ScGaS$_3$, 2D sheet; GGA-PBE (remark: doubtful); ionization energy 7.03 eV
(001)-oriented MnFe$_6$ surface [C2/m], 21.6 Å thin film; GGA-PBEsol (remark: doubtful); density of states within about 0.2 eV of the Fermi level 1.792 states/eV per atom
beta-Sn [I41/amd], (110) surface, 12.6 Å film; GGA-PBE; surface energy 0.51 J/m²; vs experiment: Sn (I41/amd): mean surface energy = 0.68 J/m² (solid at melting point)
Al2AsSb [R3m], (11-20) surface, 10.5 Å film; r²SCAN+rVV10; calculated smallest direct gap 1.289 eV
(11$\bar{2}$0)-oriented ZrBeSi surface [P6$_3$/mmc], 5.6 Å thin film; GGA-PBEsol; surface energy 2.52 J/m²
(001)-oriented orthorhombic MnP surface [Pnma], 11.7 Å thin film; LDA (remark: doubtful: it includes the strain energy of another functional's geometry); surface energy 2.74 J/m²
fcc Ni, neutral interstitial N, vs. pure elements, 27 atoms/cell; GGA-PBEsol; formation energy 0.68 eV
TaMoN$_2$ [P$\bar{3}$m1]; PET-OMAD-S (machine-learned potential); formation energy -0.90 eV per atom
B20 MnSi [P213], (001) surface, 6.7 Å film; LDA (remark: doubtful: it includes the strain energy of another functional's geometry); surface energy 2.85 J/m²
KPb$_2$ [Fd$\bar{3}$m], neutral vacancy on the Pb sublattice, 24-site supercell; PBEsol+D3(BJ); density of states within about 0.4 eV of the Fermi level 0.385 states/eV per atom
Hg2SSe [P3m1], Al substituting for Hg (next to 1 S and 3 Se), 1 in 16; GGA-PBEsol; substitution energy -1.29 eV
(11$\bar{2}$0)-oriented CaGaGeH surface [P3m1], 10.4 Å thin film; optB86b-vdW; electron affinity 3.76 eV
K4Br3Cl [Pm-3m], Se substituting for Br, 1 in 12; GGA-PBE; lattice constant a 6.624 Å; mean distance from the doped site to its 6 nearest neighbours 3.347 Å; change in volume per atom 0.547 %
TiWAl$_6$ [P4/mmm], Fe dopant on a W site, 1-in-4 replacement; GGA-PBEsol; substitution energy -0.26 eV
scotlandite (PbSO$_3$), Tl dopant on a Pb site, 1-in-6 replacement; LDA (remark: doubtful: it includes the strain energy of another functional's geometry); substitution energy 1.98 eV
ordered Cd$_{0.4}$Hg$_{0.6}$Se$_{0.4}$Te$_{0.6}$ [Cm]; GGA-PBE; formation energy -0.32 eV per atom
Na3LiAgCl3Br2 [Imm2], (100) surface, 7.9 Å film; HSE06; electron affinity 2.55 eV
Hf2TaS5Se [Cm]; PBE+D3(BJ); volume 20.8 Å³ per atom
4H-SiC, neutral vacancy on the C sublattice (site 2 of 2), 72-site supercell; GGA-PBE (remark: doubtful: the moment doesn't fit the electron count, so bands are partly filled on this k-mesh); net spin moment of the cell 1.333 μB; largest spin moment on one atom 0.057 μB
CoPtGeSi [Pm], Ga dopant on a Si site (site 1 of 2), 12.5% Ga substitution; LDA; density of states within about 0.4 eV of the Fermi level 0.364 states/eV per atom
cubic Laves phase NaPt$_2$, Ti dopant on a Na site, 1-in-8 replacement; GGA-PBE (remark: doubtful); net spin moment of the cell 0.400 μB; largest spin moment on one atom 0.343 μB
FeBiI [Pmn21]; PET-OMat-S (machine-learned potential); bulk modulus 66 GPa
(001)-oriented rutile TiO$_2$ surface [P4$_2$/mnm], 4.4 Å thin film; LDA (remark: doubtful: it includes the strain energy of another functional's geometry); surface energy 2.40 J/m²; vs experiment: TiO2 (rutile, P42/mnm): mean surface energy = 2.2 J/m² (anhydrous surface)
Al$_6$P$_2$AsSb$_3$ [Pmm2], Cd dopant on an Al site (site 5 of 6), 1-in-24 replacement; GGA-PBE (remark: doubtful); calculated widest gap near the Fermi level 0.565 eV